Calculated properties

At the r²SCAN+rVV10 level, VOF3 (Pc, No. 7) shows a F rms displacement from equilibrium along a, ⟨u_a²⟩^(1/2), at 298 K of 0.129 Å, a F rms displacement from equilibrium along b, ⟨u_b²⟩^(1/2), at 298 K of 0.138 Å and a u_rms of F along c at 298 K of 0.136 Å.
According to r²SCAN + SOC, Zr3Mn2Ga (P4/mmm, No. 123) has an orbital moment of Mn for c-axis magnetisation of -0.003 μ_B and a mL(Mn) with spins along the a direction of 0.002 μ_B.
At the r²SCAN+rVV10 level, CaLaSb (I4/mmm, No. 139) shows a highest zero-field quadrupole resonance frequency of the La nuclei of 1.24 MHz, a principal EFG component Vzz at the Sb site of -0.87 ×10²¹ V/m², a Sb quadrupolar coupling constant CQ (absolute value) of 11.4 MHz and a highest zero-field quadrupole resonance frequency of the Sb nuclei of 3.42 MHz.
According to r²SCAN+rVV10, IrPCl2 (P3m1, No. 156) has a principal EFG component Vzz at the Ir site of -5.57 ×10²¹ V/m², an asymmetry parameter of the electric field gradient at Ir of 0.00, an Ir quadrupolar coupling constant CQ (absolute value) of 110 MHz and a highest zero-field quadrupole resonance frequency of the Ir nuclei of 55.0 MHz.
At the DFT (r2SCAN) level, La3CoGa2 (C2/c, No. 15) shows an average net Bader charge per La atom of 1.08 e, an average net Bader charge per Co atom of -1.06 e and an average net Bader charge per Ga atom of -1.09 e.
According to r²SCAN+rVV10 shifted to the HSE06 gap, C13H10N4 (Cc, No. 9) has an index of refraction at 589 nm of 3.33.
According to DFT (r2SCAN), the 197Au Mössbauer spectrum of HfZr2Au4Sn4 (I-42m) has a nuclear quadrupole splitting of Au of 0.68 mm/s, a principal EFG component Vzz at the Au site of 6.18 ×10²¹ V/m² and an asymmetry parameter of the electric field gradient at Au of 0.49.
According to DFT (r2SCAN), iridium-193 Mössbauer spectra of CaMgIr (Pnma, No. 62) has a nuclear quadrupole splitting of Ir of -1.39 mm/s, a principal EFG component Vzz at the Ir site of -9.03 ×10²¹ V/m² and an asymmetry parameter of the electric field gradient at Ir of 0.03.
At the r²SCAN + SOC level, LaFe (Fmmm, No. 69) shows a mL(Fe) with spins along the a direction of 0.040 μ_B and an orbital moment of Fe for c-axis magnetisation of 0.035 μ_B.
According to DFT (r2SCAN), Cu3Au2 (C2/m, No. 12) has a principal EFG component Vzz at the Au site of -3.28 ×10²¹ V/m², an asymmetry parameter of the electric field gradient at Au of 0.37, an Au quadrupolar coupling constant CQ (absolute value) of 43.4 MHz and a highest zero-field quadrupole resonance frequency of the Au nuclei of 22.2 MHz.
At the DFT (r2SCAN) level, gold-197 Mössbauer spectra of Y2NiAuGa4 (Amm2, No. 38) shows a nuclear quadrupole splitting of Au of 1.22 mm/s, a principal EFG component Vzz at the Au site of 11.5 ×10²¹ V/m² and an asymmetry parameter of the electric field gradient at Au of 0.15.
At the r²SCAN + SOC level, W2CoIr9 (P4/mmm, No. 123) shows an anisotropy constant K of 0.78 MJ/m³ and a magneto-crystalline anisotropy energy E_MCA of 0.83 meV per magnetic atom.